| crystal | space group | system | method | remark | result | measured |
|---|---|---|---|---|---|---|
| BaUO4 | I41/a | (123) surface | r2SCAN+rVV10 | perhaps lowered by a distortion | E$_{surf}$ 0.37 J m-2 | - |
| MgO: MgO with 1 B, 1 C and 1 H added, and 1 O removed, in charge state +2, structure 2ca73c | - | - | Our DFT code (PBEsol) | - | relative energy (starting structure = 0) -2.22 eV | - |
| Ta Σ5(210) with Be | - | - | Our DFT code (PBE) | - | interface separation work (W$_{sep}$) 4.20 J m-2; embrittling potency -0.855 eV per solute; segregation energy of the least strongly bound solute atom -2.06 eV; grain-boundary expansion e$_{GB}$ 0.523 Å | - |
| TaC electrode on a bilayer dielectric of 1.8-nm-thick HfO$_2$ and 0.5-nm-thick SiO$_2$ with 3 carbon atom(s) in the oxygen plane | - | - | Our DFT code (PBE) | - | Vth 0.327 V; log10 of the gate leakage current density -2.80 A/cm²; channel charge density 6.78 10¹²/cm²; effective work function (EWF) 4.52 eV; interface separation work (W$_{sep}$) 8.48 J m-2 | - |
| Sr$_3$AlP$_3$ | Cmce, orthorhombic | start: r²SCAN | GW (G₀W₀@r2SCAN) | - | computed bandgap 2.16 eV | - |
| rock-salt BaS | Fm-3m | - | hybrid DFT (HSE06) | - | computed smallest direct band-gap energy E$_g$,dir 3.28 eV; computed band gap with SOC 3.09 eV | smallest direct gap 3.94 eV (NaCl structure, 2 K, at X), band gap 3.78 eV (rock salt, indirect) |
| ballistically displaced Tl in AlAs subjected to +0.5% strain | - | - | VASP (LDA) | - | threshold electron beam energy for displacement damage 657 keV; Frenkel pair formation energy 5.76 eV; return barrier E$_b$ 0.180 eV; relaxation volume Ω$_{rel}$ of the pair -3.03 Å3 | - |
| PdCuPb | P6$_3$/mmc, hexagonal | (10$\bar{1}$2)-oriented surface | r2SCAN+rVV10 | - | E$_{surf}$ 0.63 J m-2 | - |
| Ta2N2Se | P-3m1 | - | r2SCAN+rVV10 | - | density 11.29 g/cm3; E$_{coh}$ 6.82 eV per atom; density of states at the Fermi energy 0.33 per eV per atom | - |
| Be$_7$Te$_5$Se$_2$ | C2, monoclinic | (3 0 $\bar{1}$)-oriented surface | DFT (r2SCAN) | - | E$_{vac}$ − E$_{CBM}$ (semilocal DFT) 3.11 eV; semilocal ionization energy 5.56 eV | - |
| CsRh$_2$S$_2$ | I4/mmm, tetragonal | (0 0 1)-oriented surface, another cut | DFT (PBE) | - | E$_{surf}$ 0.43 J m-2 | - |
| Ir$_3$Os-covered Ir(111) subjected to +2% strain at T = 200 °C | - | - | RPBE | - | center of the d band -2.04 eV; lowest swap energy with the first subsurface layer -0.44 eV; adsorption energy of CO -1.82 eV | - |
| LiPdIn2 | Fm-3m | - | r2SCAN+rVV10 | - | density 8.22 g/cm3; formation energy with respect to competing phases 2 meV/atom; E$_{coh}$ 3.36 eV per atom; density of states at the Fermi energy 0.23 per eV per atom | - |
| Cs$_2$S$_2$ | Immm, orthorhombic | - | hybrid DFT (HSE06) | - | computed bandgap 2.70 eV | - |
| K2Na3(N3)5 | C2/m | (001) surface | r2SCAN+rVV10 | - | ionization energy 4.80 eV | - |
| Pd$_3$Pb | Pm$\bar{3}$m, cubic | (1 1 0)-oriented surface | r2SCAN+rVV10 | - | E$_{surf}$ 1.63 J m-2 | - |
| SrZnSi | P6$_3$/mmc, hexagonal | - | DFT (r2SCAN) | - | lowest plasma frequency ω$_p$ along any direction 0.94 eV; largest plasma energy ħω_p along any direction 2.06 eV; square root of the Fermi-surface average of v_F² 3.98 10⁵ m/s; electron mean free path–resistivity product λρ_0 72.4 10⁻¹⁶ Ω m²; minimum ρλ over the transport axes 55.7 10⁻¹⁶ Ω m²; worst-axis ρλ product 179.2 10⁻¹⁶ Ω m² | - |
| Pt(111), 350 °C, 100 Pa | - | - | RPBE | counted from water less hydrogen | ΔE_O 1.50 eV | - |
| ScNi2Al | Fm-3m | (110) surface, no spin | DFT (r2SCAN) | - | workfunction 3.94 eV | - |
| La$_2$Ni$_2$Zn | Immm, orthorhombic | (0 1 1)-oriented surface | RPBE | - | DFT (RPBE) adsorption energy for N* -1.71 eV | - |
| AcPtSi | I4$_1$md, tetragonal | - | DFT (r2SCAN) | - | E$_{form}$ -1.18 eV per atom | - |
| ThCr2Si2-type PrNi2As2 | I4/mmm | - | DFT (r2SCAN) | - | E$_{form}$ -0.87 eV per atom | - |
| TaV | Cmmm, orthorhombic | - | r2SCAN+rVV10 | - | E$_{form}$ 0.06 eV per atom | - |
| SrYAsS | R3m, rhombohedral | - | DFT (r2SCAN) | - | computed bandgap 0.81 eV | - |